Calculated properties

Within harmonic transition-state theory on RPBE//rev-vdW-DF2, the reaction Ru(CO)5* → Ru(CO)4* + CO* on Ru(0001) precovered with 10.1 O per nm² (1.59 nm² cell) (remark: may be too fast, as any rise to the separated fragments isn't counted) is found to have a log₁₀ of the reaction probability per gas-surface collision at 300 °C, without blocking by the layer of -7.9.